Compound & Symmetry & Method & ΔHf [eV per atom] \\
\hline
V11Ir & Immm & r²SCAN & -0.21 \\